atomic I adsorbed on Si-terminated C54-TiSi2(111) precovered with 5.9 I per nm², 1.36 nm² cell by RPBE//rev-vdW-DF2 (remark: the same calculation in rev-vdW-DF2 missed its lab check on clean surfaces; the surface itself rearranges; the layer has a lower arrangement that the search missed) -> energy of adsorption (negative = exothermic) -1.09 eV, weakening of adsorption relative to the clean surface (positive if weaker) 0.88 eV
hexafluoroacetylacetone (enol) adsorbed on Si(111), with one Cl on each top Si atom, molecularly adsorbed at 0.87 per nm² by HSE06-D3//r²SCAN+rVV10 (remark: not checked against measurements) -> adsorption energy, defined as E(adsorbate/surface) − E(surface) − E(free adsorbate) -0.36 eV